Simulation summary

the reaction SiH3* → SiH2* + H* on Ni/Si-terminated NiSi(010) (axes b < a < c) / harmonic transition-state theory on optB88-vdW//rev-vdW-DF2 (remark: the same calculation in rev-vdW-DF2 missed its lab check on barriers) / log10 of the reverse reaction rate per site in s⁻¹ at unit coverages and 300 °C 3.2
Al(CH3CH(CH2)CH3)2(Me-amd) adsorbed on Al-terminated RuAl(100), Me-amd: N,N'-dimethylacetamidinate / optB88-vdW//rev-vdW-DF2 (remark: the same calculation in rev-vdW-DF2 missed its lab check on binding energies) / G_ads (harmonic), 10 Pa, 200 °C -0.28 eV / G_ads (harmonic), 10 Pa, 300 °C 0.07 eV / G_ads (harmonic), 10 Pa, 400 °C 0.42 eV
gaseous RhBr4, name: rhodium tetrabromide / binary-encounter-Bethe (BEB) theory on Hartree-Fock orbitals with an ωB97M-V threshold (remark: not checked against measurements; its ionization threshold is unsure; Hartree-Fock's electronic state may differ from DFT's) / Maxwellian electron-impact ionization rate coefficient at T_e = 2 eV 4.3e-16 m³/s / Maxwellian electron-impact ionization rate coefficient at T_e = 3 eV 3.9e-15 m³/s / Maxwellian electron-impact ionization rate coefficient at T_e = 5 eV 2.7e-14 m³/s / Maxwellian electron-impact ionization rate coefficient at T_e = 10 eV 1.4e-13 m³/s
a-InGaZnO₄ (low density, 5.53 g/cc), H atom (of a hydroxyl; nearest O at 0.981 and 2.05 Å; its O has Ga at 2.03 Å (which has 5 O), In at 2.08 Å (4 O)) at interstitial H (charge +1; as a hydroxyl; nearest metals Ga at 2.4 Å, In at 2.7 Å, Ga at 2.8 Å, Zn at 2.9 Å and In at 3.5 Å) / LAK on r2SCAN geometries (remark: such values missed their lab check, which had only other elements; a learned potential made the glass) / ²H quadrupolar coupling constant (C_Q) 0.252 MHz / η (EFG) 0.09
HfSiO4 [I41/amd], interstitial Ti, in the lowest form on its migration path / DFT-r2SCAN (remark: the supercell may bias an open shell's anisotropy; not checked against measurements) / lowest of the three principal elastic dipole components, charge +2, Fermi level pinned to the VBM (positive = lattice dilation) 9.7 eV / intermediate principal component of the defect elastic dipole in charge state +2, Fermi energy at the valence-band maximum, positive for a defect that expands the host 13.2 eV / largest principal elastic dipole component, q = +2, Fermi level referenced to and set at the VBM (positive sign for lattice dilation) 25.5 eV
β-Ga₂O₃ [C2/m], O site, CN = 3, incl. 2 Ga_oct / DFT-r2SCAN / O self-force constant along the softest principal axis 6.2 eV/Å² / on-site force constant of O along the intermediate principal axis 15.0 eV/Å² / largest eigenvalue of the on-site force-constant matrix of O 27.0 eV/Å²
F-covered monoclinic HfO₂(1̄11), 18.3 F atoms/nm², reaction Hf* + F* + CF3COOH(g) → Hf(CF3COO)* + HF(g) at a top Hf atom (originally bonded to already come out onto the surface, 6.3 Å from its site, and has 6 F), rebuilt surface geometry, in-plane cell area 1.31 nm² / r2SCAN+rVV10 (remark: not checked against measurements; the surface has many rebuilt forms, and lower ones may exist; the surface is metastable, as it has a lower form) / reaction energy of the ligand uptake step -0.09 eV
beta-Si₃N₄ [P6₃/m], substitutional P on the Si site adjacent to substitutional Mg on the Si site (PSi–MgSi), charge 0, C1 symmetry, atom: the defect's P, with 4 N as neighbours / DFT-r2SCAN / largest eigenvalue of the on-site force-constant matrix (all other atoms held fixed) 61.9 eV/Å² / intermediate principal value of the onsite force-constant tensor Φ_ii (all other atoms clamped) 42.8 eV/Å² / lowest eigenvalue of the single-atom Hessian (all other atoms frozen) 36.1 eV/Å²
amorphous In-Zn-O with In:Zn = 2:1, O atom (bonded to 4 In; 2.68 Å from the defect) at an O vacancy holding two H (charge +2; as one H on metal and a hydroxyl; the missing O was bonded to 4 In; nearest metals In at 2.1 Å, In at 2.2 Å, In at 2.7 Å, In at 3.1 Å and In at 3.5 Å) / LAK on r2SCAN geometries (remark: such values missed their lab check; a learned potential made the glass) / ¹⁷O quadrupole coupling C_Q (eQV_zz/h) -2.93 MHz
Ge [Fd3̄m], (111) CTB, ε_⊥ = −3% (tension positive), energies as enthalpies at the resulting constant normal stress / HSE06 on r2SCAN geometries (remark: not checked against measurements) / fault energy per unit area 40.4 mJ/m²
D022 TiAl₃ [I4/mmm], D0_22 structure / LAK (remark: not checked against measurements) / ballistic-limit conductance per cross-sectional area, current crossing the (001) plane 0.501 ×10¹⁵ S/m² / ballistic-limit conductance per cross-sectional area, current crossing the (100) plane 0.551 ×10¹⁵ S/m² / ballistic-limit conductance per cross-sectional area, current crossing the (110) plane 0.495 ×10¹⁵ S/m² / ballistic-limit conductance per cross-sectional area, current crossing the (101) plane 0.546 ×10¹⁵ S/m² / ballistic-limit conductance per cross-sectional area, current crossing the (111) plane 0.506 ×10¹⁵ S/m² / orientation-averaged ballistic conductance per unit area 0.526 ×10¹⁵ S/m²
non-crystalline In–Ga–Zn oxide with [In]:[Ga]:[Zn] = 10:1:1, O atom (bonded to 4 In; 3.26 Å from the defect) at an O vacancy (charge +2; the missing O was bonded to 2 In, 1 Ga and 1 Zn; nearest metals Zn at 1.9 Å, In at 2.3 Å, In at 2.5 Å, Ga at 2.5 Å and Ga at 3.6 Å) / DFT-r2SCAN (remark: such values missed their lab check; a learned potential made the glass) / ¹⁷O quadrupole coupling C_Q (eQV_zz/h) -3.22 MHz / η (EFG) 0.35
gaseous RhH(CO)4⁻, doublet, rearranged, anion of: tetracarbonylhydridorhodium / ωB97X-D3(BJ) / Rh Hirshfeld charge 0.07 e / H Hirshfeld charge 0.00 e / Hirshfeld spin population on the Rh atom 0.21 / Hirshfeld spin population on the H atom 0.03
Al₂O₃ glass, reaction Al-O + CH3OH → Al-OCH3 + H-O of one molecule with one Al-O bond, at one 1.81 Å bond picked as typical, with the attacked Al bonded to 4 O, and the leaving O to 4 Al at angles of 105°, 106° and 109° to the bond, at the transition state / r2SCAN+rVV10 (remark: a learned potential made the glass; other bonds change too; a higher saddle may lie on the way) / atoms-in-molecules (AIM) charge on the Al undergoing attack 2.50 e / Bader charge q(O) of the leaving atom -1.60 e / Bader charge of the molecule-derived O -1.39 e / Bader charge on the transferred H atom 0.66 e
H-capped InP(001)-2×2, reaction SiH4(g) + H* → SiH3* + H2(g) (exchange with a surface group; the molecule's H atom bonds to the surface group's H atom, and the rest of the molecule stays on the surface) at a surface P atom, one H per dimer, 1.39 nm² cell / r2SCAN+rVV10 (remark: not checked against measurements) / transition-state energy relative to the adsorbed state 1.53 eV / relative energy of the transition state (zero = separated reactants) 1.24 eV / E_b,rev referenced to the adsorbed products 0.96 eV / overall energy barrier including desorption (largest rise from any state to a later one) 1.53 eV
amorphous SiO2 with 4.1 OH per nm², reaction O-H* + SiHCl3 → O-SiCl3* + H2 (first ligand exchange), 1.45 nm² cell / rev-vdW-DF2//r2SCAN+rVV10 (remark: r2SCAN+rVV10 missed its lab check on barriers; one patch of a glass that a learned potential made) / transition-state energy above the adsorbed reactants 1.25 eV / transition state energy E_TS referenced to the non-interacting reactants 0.62 eV / reverse activation barrier E_a,r with respect to the adsorbed products 1.71 eV / overall energy barrier including desorption (largest rise from any state to a subsequent one) 1.25 eV
clean GaAs(110) surface, O atom (in O2; bonded to O, and to As of the surface) of reacted O3 (split into O2 (on As and Ga) and O (on Ga)), adsorbate coverage of 0.74 per nm² / PBEsol ΔSCF on r2SCAN+rVV10 geometries (remark: not checked against measurements; other products may be lower; less sure, as electrons probably drifted into a level that the hole pulls down) / chemical shift ΔE_b of the oxygen 1s binding energy relative to oxygen bonded to oxygen in O₃ vapour -5.33 eV
anion dissociation (SiCl₂I₂⁻ → SiCl₂I⁻ + I, gas phase) / ωB97M-V//ωB97X-D3(BJ) (remark: not checked against measurements) / energy of dissociation at 0 K 1.33 eV
thermal ALD of Ru on Ru(0001) using RuOF₄ and SiH(CH₃)₃, doses: 10 Pa for 2 s then 100 Pa for 10 s, with 5 s purges / a mean-field microkinetic model on optB88-vdW//rev-vdW-DF2 (worse than guessing on published processes) (remark: this model missed its lab check; some by-products' volatility is assumed; no growth of Ru, with solid C favoured; that may be false, as this functional puts deposition too far uphill) / net growth per cycle (GPC) of Ru at 100 °C 0.00 atoms/nm²
reaction MoCp2* → Mo(cyclo[CCHCHCHCH])(Cp)* + H* on Mo(321) / optB88-vdW//rev-vdW-DF2 (remark: this method puts whole depositions too far uphill) / energy change of the surface reaction, each species adsorbed on its own -0.73 eV
polar orthorhombic HfO₂ (space group Pca2_1) with 12.5% of the cations replaced by Nb and 6.25% of the anions replaced by N, fully relaxed, one Hf₂₈Nb₄O₆₀N₄ special quasirandom structure (SQS), single-domain, x_1 along the long axis and x_3 along P, with P referenced to fluorite / r2SCAN+rVV10 / frozen-ion piezoelectric stress coefficient e33 0.63 C m⁻² / internal-strain part of the piezoelectric stress constant e33 -1.85 C m⁻² / clamped-ion elastic constant C33 462 GPa
monoclinic (P21/c) Hf0.5Zr0.5O2 with Y on 12.5% of the cation sites and compensating vacancies on 3.12% of the O sites, clamped to the polar phase's (001) plane at -2% biaxial strain, in its own lowest orientation, one quasi-random Hf14Zr14Y4O62 cell / r2SCAN+rVV10 (remark: not checked against measurements) / tr(ε^S)/3 (static, relative) 17.4 / clamped out-of-plane static dielectric constant with the long axis normal to the film and the 2-fold axis in-plane 15.5 / tr(ε_∞)/3 4.61 / lowest eigenvalue of the clamped static dielectric tensor 15.3 / intermediate principal component of the static permittivity tensor (clamped) 17.9 / largest principal static dielectric constant at fixed strain 18.9
a free-standing (100) film of 6 cation layers cut from monoclinic (P21/c) Hf0.5Zr0.5O2, Hf and Zr in alternate planes, at -3% biaxial strain, bare / one-shot HSE06 on r2SCAN+rVV10 orbitals and geometries (remark: this method missed its lab check; the k-mesh can miss a band edge) / average bulk-referenced IP of the two surfaces 8.49 eV
Ta₂Si [I4/mcm] / DFT-r2SCAN (remark: not checked against measurements) / ballistic-limit conductance per cross-sectional area, current crossing the (001) plane 0.496 ×10¹⁵ S/m² / ballistic-limit conductance per cross-sectional area, current crossing the (100) plane 0.413 ×10¹⁵ S/m² / ballistic-limit conductance per cross-sectional area, current crossing the (110) plane 0.417 ×10¹⁵ S/m² / ballistic-limit conductance per cross-sectional area, current crossing the (101) plane 0.464 ×10¹⁵ S/m² / ballistic-limit conductance per cross-sectional area, current crossing the (111) plane 0.466 ×10¹⁵ S/m² / orientation-averaged ballistic conductance per unit area 0.452 ×10¹⁵ S/m²
gas-phase reaction AsH2(NEtMe) → AsH + HNEtMe / PBE0-D3(BJ) (remark: not checked against measurements) / ΔH_rxn at 298 K 122.8 kJ/mol / ΔS_rxn at 298 K and 1 bar 156 J/(mol K)
AlNi [Pm3̄m], cleavage fracture on (100) planes, cleaved between atomic layers 1.43 Å apart, one surface Ni-terminated and the other Al-terminated / DFT-r2SCAN / surface broken bond density D_b 73.3 per nm² / longitudinal modulus along the plane normal 234 GPa
one Cu atom on free-standing pristine monolayer 1H-WSe2, at 4% biaxial tension / HSE06+rVV10 on r2SCAN+rVV10 geometries (remark: not checked against measurements) / trans-sheet penetration energy barrier measured from the as-landed position 1.19 eV
Ir(Me-amd)(CO)2 adsorbed on Ir(111), Me-amd: N,N'-dimethylacetamidinate / optB88-vdW//rev-vdW-DF2 (remark: the same calculation in rev-vdW-DF2 missed its lab check on binding energies) / G_ads (harmonic), 10 Pa, 200 °C -1.88 eV / G_ads (harmonic), 10 Pa, 300 °C -1.57 eV / G_ads (harmonic), 10 Pa, 400 °C -1.27 eV
gas-phase DEA channel CHF₂OCH₃ + e⁻ → CHF₂O + CH₃⁻, parent molecule: difluoromethyl methyl ether / CCSD(T)//ωB97X-D3(BJ) (remark: not checked against measurements) / 0 K thermochemical threshold energy 3.87 eV
gas-phase dissociative electron attachment e⁻ + GaMe3(AsH3) → GaMe2(AsH3) + CH3⁻ / B2GP-PLYP-D3(BJ)//ωB97X-D3(BJ) (remark: not checked against measurements) / 0 K thermochemical threshold energy 3.27 eV
amorphous MoO₃, OH coverage 4.1 nm⁻² (native MoOx model), reaction Hf(NMe2)4 → Hf(NMe2)3* + NMe2* (Hf(NMe2)4 = tetrakis(dimethylamido)hafnium) at a full inhibitor layer of (dimethylamino)trimethylsilane (bound by SiMe3(NMe2) + H* → SiC3H9* + C2H7N; 2.7 per nm²), in-plane cell area 1.46 nm² / rev-vdW-DF2//r2SCAN+rVV10 (remark: not checked against measurements; a surface atom is drawn up, over an unknown barrier; from a constrained structure, not a true saddle; one patch of a glass that a learned potential made) / ΔE_TS (vs. separated reactants) 0.18 eV / ΔE‡ (from the adsorbed state) 0.86 eV / shift of the transition-state energy by the inhibitor, inhibited less uninhibited surface, each at its best site 1.26 eV
amorphous In-Ga-Zn oxide (In:Ga:Zn = 5:1:6), Zn atom (bonded to 4 O; 2.51 Å from the defect) at interstitial H (charge +1; as a hydroxyl; nearest metals Zn at 2.5 Å, In at 2.6 Å, In at 2.7 Å, In at 3.1 Å and Ga at 3.2 Å) / LAK on r2SCAN geometries (remark: such values missed their lab check; a learned potential made the glass) / QCC C_Q for Zn-67 27.1 MHz